First-principles data

| Formula | Symmetry | Theory | Remark | ΔH_mix relative to Na2AgCl3 (I4/mmm) and Na2AgBr3 (I4/mmm) [meV/atom] |
|---|---|---|---|---|
| Na4Ag2BrCl5 | Cmmm | r²SCAN+D3(BJ)-ATM | doubtful: it includes the strain energy of another functional's geometry | -3.208 |